DFT results

LAK on r2SCAN geometries run on non-crystalline Ga-Zn oxide of metal composition Ga:Zn = 2:1, O atom (bonded to 2 Ga and 1 Zn; 3.17 Å from the defect) at interstitial H (charge -1; as H on metal; nearest metals Ga at 1.6 Å, Zn at 1.9 Å, Ga at 3.0 Å, Ga at 3.3 Å and Ga at 3.6 Å) (remark: such values missed their lab check; a learned potential made the glass; usually not the lowest form at this charge; includes a lasting rearrangement of the glass) finished: nuclear quadrupole coupling constant C_Q of ¹⁷O = 4.36 MHz